According to DFT-HSE06, F on the O site (4-fold site) in Ba2 O5 Sc2 in Cm (site fraction 1/20) (remark: doubtful: the cell, or its vacuum, may be too small for this result) has a mean distance from the doped site to its 2 nearest neighbours of 2.160 Å.
At the DFT-r2SCAN level, a neutral Ga vacancy defect (site 2 of 5) in ordered GaAs0.125Sb0.875 in Amm2 (supercell of 32 atoms) shows a mean outward shift of the defect site's first shell of neighbours of -0.279 Å and a largest shift of a host atom of 0.292 Å.
According to r²SCAN+rVV10, the (311) surface of NiSi2 in Fm-3m (19.5 Å film) has a work function of 5.0 eV. Experimentally, NiSi2 (Fm-3m) has a work function of 5.03 eV.
According to r²SCAN+SOC, a neutral Mo-on-Rh antisite defect in Ir1 Mo2 Rh1 in Pmm2 (supercell of 32 atoms) has a density of states within about 0.4 eV of the Fermi level of 0.797 states/eV per atom.
At the DFT-r2SCAN level, Hf2 O8 Sn1 Zr1 in P-42m (remark: doubtful) shows a hole mass (harmonic mean over directions) of 2.072 m_e.
At the SevenNet-l3i5 (machine-learned potential) level, Br on the S site (site 2 of 4) in Mn1 S4 Sb2 in P-1 (site fraction 1/16) (remark: not the ground state; doubtful: it includes the strain energy of another functional's geometry) shows a substitution energy of -0.1 eV.
At the DFT-PBEsol level, Ca2ScAg3 in P4/mmm shows a density of states within about 0.4 eV of the Fermi level of 0.729 states/eV per atom, a shear modulus (Hill average) of 21.64 GPa, a Young's modulus (Hill average) of 57.24 GPa, an elastic constant C11 of 72.38 GPa, an elastic constant C12 of 47.03 GPa and an elastic constant C13 of 41.47 GPa.
At the DFT-r2SCAN level, Mg2InN in P63/mmc shows a lattice constant a of 3.212 Å, a lattice constant c of 15.22 Å, a density of 4.334 g/cm³, a mean distance to the nearest neighbour of 2.392 Å and a shortest distance between two atoms of 2.119 Å.
At the DFT-HSE06 level, the (110) surface of Au5Ag4Zn4 in I4/m (7.1 Å film) (remark: doubtful) shows a density of states within about 0.2 eV of the Fermi level of 0.234 states/eV per atom.
At the PET-OMAD-S (machine-learned potential) level, As1 Bi1 Ga3 In1 Sb2 in Fmm2 shows a volume of 29 Å³ per atom.
At the MS0 level, the (11-20) surface of K2Na2HgAs2 in R-3m (5.3 Å film) (remark: doubtful: it includes the strain energy of another functional's geometry) shows a surface energy of 0.2 J/m².
According to PET-OMat-S (machine-learned potential), a (110) slab of ordered In0.6Ga0.4Te in I4/mmm (film thickness 9.1 Å) has a surface energy of 0.1 J/m².
At the BLYP level, a (0001) film of CoNi2 (about 12 Å thick ({111} on the underlying cubic axes), with Fe for the outermost Ni) shows a net moment of 1.6 μB per atom.
According to DFT-r2SCAN, a neutral Al vacancy defect in Al1 Pd3 in I4/mcm (supercell of 32 atoms) has a mean outward shift of the defect site's first shell of neighbours of -0.018 Å and a largest shift of a host atom of 0.085 Å.
At the DFT-r2SCAN level, Sc2BiTe in C2/m shows a density of states within about 0.4 eV of the Fermi level of 0.596 states/eV per atom, a shear modulus (Hill average) of 36.54 GPa, a Young's modulus (Hill average) of 92.08 GPa, a Poisson's ratio (Hill average) of 0.260, a longitudinal speed of sound in a polycrystal of 4.095 km/s and a transverse speed of sound in a polycrystal of 2.332 km/s.
At the DFT-r2SCAN level, a (001) slab of B1 Rh2 in Pnnm (film thickness 6.3 Å) shows a surface energy of 2.7 J/m².
According to DFT-HSE06, a (100) slab of Au2 K2 Te4 Th1 in C2/m (film thickness 8.1 Å) has an electron affinity of 3.7 eV.
At the DFT-r2SCAN level, hexagonal Laves phase TaV2 shows a lattice constant a of 5.068 Å, a lattice constant c of 8.043 Å, a density of 10.50 g/cm³, a mean distance to the nearest neighbour of 2.624 Å and a shortest distance between two atoms of 2.487 Å.
According to DFT-r2SCAN, a neutral Ta vacancy in TaVO5 in Pmc21 (28-atom cell) (remark: doubtful) has a calculated widest gap near the Fermi level of 0.352 eV.
According to SOGGA, a (11-20) slab of As3 Cd4 Na1 in R-3m (film thickness 8.9 Å) (remark: doubtful: it includes the strain energy of another functional's geometry) has a surface energy of 0.5 J/m².
According to DFT-HSE06, Cd on the Zn site in Cu2 S4 Sn1 Zn1 in I-42m (site fraction 1/4) (remark: doubtful: it includes the strain energy of another functional's geometry) has a substitution energy of 0.5 eV.
According to DFT-HSE06, neutral interstitial Rh in Cl6 K1 Rb2 Rh1 in P-3m1 (supercell of 30 atoms) has a calculated gap between filled and empty levels of 0.309 eV, a net spin moment of the cell of 1 μB and a largest spin moment on one atom of 0.409 μB.
At the mBEEF level, a (110) slab of Cu1 Ta1 Zn2 in P4mm (film thickness 7.9 Å) shows a calculated band gap of 0.0 eV.
At the DFT-PBEsol level, a (100) slab of Ge2 La1 Pd1 Zn1 in I-4m2 (film thickness 8.4 Å) shows a density of states within about 0.2 eV of the Fermi level of 0.494 states/eV per atom.